Simulation summary

## Sr2MgCrO6 (I4/m)
PET-MAD-S 1.6 (machine-learned potential) results
remark: doubtful
V/N: 11.5 Å³/atom

## ZnCd5S4Se2 (Cm)
evGW0@PBEsol results
calculated electronic band gap: 1.83 eV

## AsBe₂Na₂Sb (P6̄m2), (1,1) superlattice
r2SCAN results
calculated density: 3.446 g cm⁻³
nearest-neighbor distance averaged over all atoms: 2.598 Å
a: 3.998 Å
cell parameter along the c axis: 9.073 Å
As–neighbour distance averaged over the 3 closest atoms: 2.308 Å
Sb–neighbour distance averaged over the 3 closest atoms: 2.308 Å

## Hf₃MgN₄ (Pm3̄m)
LDA results
electronic density of states near the Fermi level (within about 0.2 eV): 0.151 states/eV per atom

## layered LiCoO2 (R-3m), +3.6% uniaxial strain along [1-100]
SCAN+rVV10 results
strain energy Es: 11.41 meV per atom
uniaxial stress (+ tensile, − compressive): 13.15 GPa

## Sr2SnO2SeS (Cm), -1% biaxial strain in the (100) plane
PET-OMAD-S (machine-learned potential) results
V/N: 20.1 Å³/atom

## NSc₂ (R3̄m)
r2SCAN results
ρ0λ along c: 43.53 10⁻¹⁶ Ω m²
total-energy difference E − E_P63mc: 4.61 meV per atom

## SnZn4Se5 (I-4m2)
r²SCAN+rVV10 results
remark: doubtful
electron effective mass m*: 0.51 m_0

## Al₂CO (R3̄m), (101̄0) in-plane biaxial strain of +1.5%
PBEsol results
strain energy Es: 5.619 meV per atom
mean in-plane stress (negative in compression): 6.040 GPa

## Hf₂Mg₃ (R3̄m)
PBEsol results
V/N: 22.2 Å³/atom

## InAl6Sb3As4 (C2/m), at 8 GPa
PBEsol results
remark: without LO-TO splitting
highest phonon wavenumber at q = 0 (without LO–TO splitting): 314 cm-1

## AsIn₂Sb (P4/nmm)
r2SCAN results
V/N: 26.8 Å³/atom

## Sc2MgO4 (R3m)
PBEsol results
remark: without LO-TO splitting
highest phonon wavenumber at q = 0 (without LO–TO splitting): 649 cm-1

## PtRu (Pmma), lattice fixed to that of RuRh
HSE06 results
calculated electronic band gap: 0.00 eV

## C₂O₄Pb (C2/c)
rVV10 results
lowest Γ-point phonon frequency excluding acoustic modes (imaginary reported as negative): 63.23 cm-1

## BiInO₂ (P6₃/mmc), (112̄0) in-plane biaxial strain of -3.6%
PET-OMat-S (machine-learned potential) results
strain energy Es: 30.29 meV per atom
mean in-plane stress (negative in compression): -8.140 GPa